Calculated properties

The reaction Hf(NMe2)4 → Hf(NMe2)3* + NMe2* (Hf(NMe2)4 = tetrakis(dimethylamido)hafnium) at a full inhibitor layer of 1-octanethiol (bound by OctSH → C8H17S* + ½ H2; 6.1 per nm²) on clean W(110) surface (1.48 nm² surface unit cell, gas-phase pressure of 10 Pa) was studied in transition-state theory on optB88-vdW//r²SCAN+rVV10 (remark: not checked against measurements; from a constrained structure, not a true saddle; the inhibitors move aside, over an unknown barrier; with estimated vibrations), where its log10 k_fwd (k_fwd in s⁻¹, adsorbed reactant) at 250 °C equals -145.9. The reaction O-H* + HfCl4 → O-HfCl3* + HCl at a full inhibitor layer of ethanol (bound by EtOH + OH* → C2H5O* + H2O; 3.4 per nm²) on amorphous MoO3 with an OH density of 4.1 nm⁻², as a model of native Mo oxide (1.46 nm² surface unit cell, gas-phase pressure of 10 Pa) was studied in transition-state theory on HSE06-D3(BJ)//r²SCAN+rVV10 (remark: not checked against measurements; from a constrained structure, not a true saddle; one patch of a glass that a learned potential made; with estimated vibrations), where its log10 k_fwd (k_fwd in s⁻¹, adsorbed reactant) at 250 °C equals 1.3. The reaction Cl* + Si3H8 → SiH3* + SiH2(SiH3)Cl on silicon (100) surface, 2×1 dimer reconstruction, with one chlorine atom on each dimer atom (1.18 nm² surface unit cell, gas-phase pressure of 10 Pa) was studied in transition-state theory on ωB97M-V//r²SCAN+rVV10 (remark: r2SCAN+rVV10 missed its lab check on sticking probabilities; a higher saddle may lie on the way; a lower path may exist; other bonds change too; the saddle covers only part of the step), where its log10 k_fwd (k_fwd in s⁻¹, adsorbed reactant) at 250 °C equals -4.2. The reaction Ge-H* + MoCl5 → Ge-MoCl4* + HCl at a full inhibitor layer of (dimethylamino)trimethylsilane (bound by SiMe3(NMe2) + H* → SiC3H9* + C2H7N; 3.3 per nm²) on Si0.5Ge0.5(100) with OH on the Si end and H on the Ge end of each dimer, placed on alternate sides of the row (1.22 nm² surface unit cell, gas-phase pressure of 10 Pa) was studied in transition-state theory on HSE06-D3(BJ)//r²SCAN+rVV10 (remark: not checked against measurements; an electron may have moved between the precursor and the surface; from a constrained structure, not a true saddle; its electronic state is in doubt; one random arrangement of the alloy; with estimated vibrations), where its log10 k_fwd (k_fwd in s⁻¹, adsorbed reactant) at 400 °C equals -14.8. The reaction Hf(NMe2)4 → HfC6H18N3* + C2H5N* + H* (in which further bonds part too; Hf(NMe2)4 = tetrakis(dimethylamido)hafnium) on clean Ta(110) surface (1.23 nm² surface unit cell, gas-phase pressure of 10 Pa) was studied in transition-state theory on rev-vdW-DF2//r²SCAN+rVV10 (remark: this method missed its lab check on sticking probabilities; with estimated vibrations), where its log10 k_fwd (k_fwd in s⁻¹, adsorbed reactant) at 250 °C equals 7.7. The reaction F* + Hf(MeCp)2Me(OMe) → Me* + Hf(MeCp)2F(OMe) (Hf(MeCp)2Me(OMe) = methoxo(methyl)bis(methylcyclopentadienyl)hafnium) on a-HfO2 (F coverage: 6.7 nm⁻²) (1.19 nm² surface unit cell, gas-phase pressure of 10 Pa) was studied in transition-state theory on ωB97M-V//r²SCAN+rVV10 (remark: r2SCAN+rVV10 missed its lab check on sticking probabilities; a lower path may exist; one patch of a glass that a learned potential made; the slab has a lower form; with estimated vibrations), where its log10 k_fwd (k_fwd in s⁻¹, adsorbed reactant) at 250 °C equals -2.6. The reaction [C4H8S]H* + RuO4 → [C4H8S]ORuO2(OH)* at a full inhibitor layer of butanethiol (bound by BuSH → C4H9S* + ½ H2; 6.1 per nm²) on bare Cu(111) (1.48 nm² cell, gas at 10 Pa) was studied in transition-state theory on optB88-vdW//r²SCAN+rVV10 (remark: not checked against measurements; an unconfirmed saddle; the adsorbed precursor is ionized, so this holds only at about one per cell; with estimated vibrations), where its log10 k_fwd (k_fwd in s⁻¹, adsorbed reactant) at 250 °C equals -0.1. The reaction [C4H9S]* + Mo(CO)6 → [C4H9S]Mo(CO)5* + CO at a full inhibitor layer of butanethiol (bound by BuSH → C4H9S* + ½ H2; 5.9 per nm²) on clean Mo(110) surface (1.54 nm² surface unit cell, gas-phase pressure of 10 Pa) was studied in transition-state theory on rev-vdW-DF2//r²SCAN+rVV10 (remark: not checked against measurements; a structure isn't fully relaxed; from a constrained structure, not a true saddle; with estimated vibrations), where its log10 k_fwd (k_fwd in s⁻¹, adsorbed reactant) at 250 °C equals -39.3. Within transition-state theory on rev-vdW-DF2//r²SCAN+rVV10, the reaction Ru(tmm)(CO)3 → Ru(tmm)(CO)2* + CO* (Ru(tmm)(CO)3 = tricarbonyl(trimethylenemethane)ruthenium) at a full inhibitor layer of butyltrihydroxysilane (bound by Si(nBu)(OH)3 → SiC4H11O3* + ½ H2; 5.1 per nm²), less one molecule per cell, on clean Ru(0001) surface (1.57 nm² surface unit cell, gas-phase pressure of 10 Pa) (remark: not checked against measurements; from a constrained structure, not a true saddle; the reference layer relaxed to a lower form; the top may be a constrained point on the way into the layer; with estimated vibrations) is found to have a log10 k_fwd (k_fwd in s⁻¹, adsorbed reactant) at 250 °C of -0.9. The reaction Ru(tmm)(CO)3 → Ru(tmm)(CO)2* + CO (Ru(tmm)(CO)3 = tricarbonyl(trimethylenemethane)ruthenium) at a full inhibitor layer of butylphosphonic acid (bound by BuPO3H2 → PC4H10O3* + H*; 2.8 per nm²) on wurtzite-structure (B4) CoO(0001) with 5.7 bridging OH per nm², standing in for the native oxide of cobalt (1.40 nm² surface unit cell, gas-phase pressure of 10 Pa) was studied in transition-state theory on rev-vdW-DF2//r²SCAN+rVV10 (remark: not checked against measurements; this method nearly closes the oxide's gap; with estimated vibrations), where its log10 k_fwd (k_fwd in s⁻¹, adsorbed reactant) at 250 °C equals -9.3. The reaction O-H* + Hf(NMe2)4 → O-Hf(NMe2)3* + HNMe2 (Hf(NMe2)4 = tetrakis(dimethylamido)hafnium) at a full inhibitor layer of aniline (bound by aniline + OH* → C6H6N* + H2O; 4.9 per nm²), less one molecule per cell, on hydroxyl-covered wurtzite ZnO(0001) (bridging OH coverage 5.6 nm⁻²) (1.44 nm² surface unit cell, gas-phase pressure of 10 Pa) was studied in transition-state theory on HSE06-D3(BJ)//r²SCAN+rVV10 (remark: not checked against measurements; from a constrained structure, not a true saddle; its electronic state is in doubt; the polar slab has an unscreened field; with estimated vibrations), where its log10 k_fwd (k_fwd in s⁻¹, adsorbed reactant) at 250 °C equals -30.8. Within transition-state theory on optB88-vdW//r²SCAN+rVV10, the reaction RuCpEt(CO)2 → Ru(C5H5)(CO)2* + Et* (RuCpEt(CO)2 = dicarbonyl(cyclopentadienyl)(ethyl)ruthenium) at a full inhibitor layer of aniline (bound by aniline → C6H6N* + ½ H2; 4.5 per nm²) on bare (100) face of TiN (1.78 nm² surface unit cell, gas-phase pressure of 10 Pa) (remark: not checked against measurements; from a constrained structure, not a true saddle; the inhibitors move aside, over an unknown barrier; with estimated vibrations) is found to have a log10 k_fwd (k_fwd in s⁻¹, adsorbed reactant) at 250 °C of -28.5.